Computed values

Ba2ZnO3 in C2/c by DFT-HSE06 → calculated direct band gap 4.42 eV
ScInSe3 in P2/c by r²SCAN+rVV10 → mean atomic volume 25 A^3/atom
AgGaS2 in Fd-3m by DFT-r2SCAN → volumetric mass density 5.69 g cm⁻³, signed distance to the hull of all other phases (positive above) 199 meV per atom, cohesive energy 3.34 eV per atom [expt.: AgGaS2 (chalcopyrite, I-42d): density 4.72 g/cm³ (X-ray)]
Ag2InSbO6 in P-1 by r²SCAN+rVV10 (remark: the magnetic order is undecided) → magnetic moment per atom 0.0 Bohr magnetons per atom